Calculated properties

surface step MoOF4* + H* → MoOF3* + HF* on an Mo(110) slab carrying 10.7 preadsorbed H atoms per nm², A = 1.12 nm² by rev-vdW-DF2 (remark: the barrier may be too high, as the path starts above the reactants' lowest state; the barrier may be too low, as DFT didn't follow the whole path) => Mo-F distance in the transition state (breaking bond) 2.12 Å, F-H distance in the transition state (forming bond) 1.27 Å, magnitude of the transition state's imaginary frequency (rigid slab) 1016 cm-1, net Bader charge on the adsorbate in the transition state -1.77 e, zero-point correction to the forward barrier -0.09 eV